First-principles data

At the r2SCAN+rVV10 level, the etch reaction MgCl2(s) + 2 C2H6(g) → Mg(C2H5)2(g) + 2 HCl(g) of crystalline MgCl₂ (R-3m) shows an overall reaction energy per atom removed of 7.75 eV.